According to LDA, C10H24N2O4 (C2/m) has a directionally averaged hole effective mass (harmonic mean) of 3.924 m0.

At the rev-vdW-DF2 level, GaAlS2Se (Cmc21) ((010) plane strained biaxially by +1.6%, remaining dimensions unchanged) shows a directionally averaged hole effective mass (harmonic mean) of 0.607 m0, a total energy per atom referenced to zero strain of 4.995 meV atom⁻¹ and a mean in-plane stress σ∥ (positive = tensile) of 2.476 GPa.

At the PBEsol level, GaTlO2 (Ima2) shows a directionally averaged hole effective mass (harmonic mean) of 1.243 m0.

According to r2SCAN, Y2S2Se (C2) has a directionally averaged hole effective mass (harmonic mean) of 0.520 m0 and an energy relative to the Immm ordering of 17.87 meV atom⁻¹.

According to PBEsol, Ag3Cs2FrSb2 (R-3m) has a directionally averaged hole effective mass (harmonic mean) of 0.636 m0, a G_Hill of 7.45 GPa, a Hill-averaged Young's modulus of 19.67 GPa, an elastic stiffness constant C11 of 27.91 GPa and an elastic stiffness constant C12 of 11.38 GPa.

According to PBEsol, MnPb4Se4Te (I-4) (remark: doubtful: the gap is so narrow that the bands may be inverted) has a directionally averaged hole effective mass (harmonic mean) of 0.373 m0.

At the HSE06 level, Ca2Al2O5 (Ima2) (at 8 GPa) (remark: doubtful) shows a directionally averaged hole effective mass (harmonic mean) of 1.220 m0.

According to LMBJ, Zn4SSe3 (Amm2) (-0.5% uniaxial strain along [010]) has a directionally averaged hole effective mass (harmonic mean) of 0.432 m0.

According to WC, ordered Sr0.5Ca0.5TiN2 (P4mm) has a directionally averaged hole effective mass (harmonic mean) of 0.353 m0.

At the r2SCAN level, In3GaBN5 (R3m) shows a directionally averaged hole effective mass (harmonic mean) of 0.204 m0.

At the LDA level, elemental nitrogen (P63/mmc) (under 0.5 GPa) (remark: doubtful) shows a directionally averaged hole effective mass (harmonic mean) of 2.439 m0.

According to r2SCAN, ordered Mg0.6Hg0.4S0.8Te0.2 (Imm2) has a directionally averaged hole effective mass (harmonic mean) of 0.516 m0.

At the r2SCAN level, Bi2SrO6 (P-31m) (under 7.5 GPa) shows a directionally averaged hole effective mass (harmonic mean) of 3.312 m0.

According to PBEsol, CsIBr6 (P-1) (remark: doubtful) has a directionally averaged hole effective mass (harmonic mean) of 1.249 m0.

According to PBEsol, ordered In0.5Sc0.5BN2 (P3m1) has a directionally averaged hole effective mass (harmonic mean) of 0.647 m0 and a median of the optical transition energies of 5.959 eV.

At the mTASK level, C3H7NO2 (P-1) (remark: doubtful) shows a directionally averaged hole effective mass (harmonic mean) of 7.551 m0.